Simulation summary

Compound & Symmetry & System & Theory & Remark & Result \\
\hline
Al3 In1 La4 Zn4 & Pm & -2.25% uniaxial strain along [100], other dimensions held & GGA-PBEsol & - & N(E) within ~0.4 eV of E$_{F}$ 0.615 states/eV per atom; strain-induced change in total energy 4.115 meV/atom; uniaxial stress σ (positive in tension) -2.673 GPa \\
Ag1 I1 Mg2 O6 & R3 & R3 order with 25% unlike pairs & vdW-DF-cx & doubtful: it includes the strain energy of another functional's geometry & energy difference ΔE with respect to the R3 arrangement having 100% dissimilar-atom pairs 44.93 meV/atom \\
Al3 Ru2 & I4/mmm & -1.5% uniaxial strain along [100] & GGA-PBEsol & doubtful: the average over energy may be far from the value at the Fermi level itself, and can even change the other way & N(E) within ~0.2 eV of E$_{F}$ 0.280 states/eV per atom \\
C2H6Cl5SeTa & Cmc21 & - & LDA & - & m$_{h}$* (harmonic average over directions) 4.211 mₑ \\
Ge7 Si1 & P$\bar{4}$m2 & - & rev-vdW-DF2 & without LO-TO splitting & highest optical phonon frequency at Γ 369 cm-1 \\
Cs2CdF4 & I4/mmm & on the lattice of Cs2MnF4 & HSEsol & - & elastic modulus C$_{44}$ 7.15 GPa; ν$_{VRH}$ 0.371; speed of sound (longitudinal, polycrystalline) 3.813 km s⁻¹; transverse elastic wave velocity in the polycrystal 1.728 km s⁻¹; elastic Debye temperature θ$_{D}$ 216.8 K \\
N1 Ti6 Y2 & P$\bar{3}$m1 & - & GGA-PBEsol & - & K$_{0}$ 83 GPa \\
C$_{10}$H$_{12}$O$_{8}$ & P$\bar{1}$ & at 4 GPa & rVV10 & doubtful: the cell isn't fully relaxed & electron band mass 3.71 mₑ \\
Au6 In2 Pd1 & C2/m & - & GGA-PBEsol & - & atomic volume 18 Å3/atom \\
Ni2 Ti1 Zr1 & C2/m & at 2.5 GPa & GGA-PBEsol & - & N(E) within ~0.2 eV of E$_{F}$ 0.681 states/eV per atom \\
Cd1 Pb4 Se1 Te4 & I4/mmm & - & SCAN & - & heat of formation -0.4 eV/atom \\
Pt2 Sm1 Zn2 & P4/mmm & - & r²SCAN & without LO-TO splitting & highest optical phonon frequency at Γ 230 cm-1 \\